{"compound": "amorphous InGaZnO4 of low density (4.75 g/cm³)", "system": "O atom (bonded to 1 In, 1 Ga and 1 Zn at 1.86 to 2.13 Å), defect-free, quenched sample 5", "method": "LAK on r2SCAN geometries", "remark": "such values missed their lab check; a learned potential made the glass", "¹⁷O quadrupolar coupling constant C_Q [MHz]": 4.88}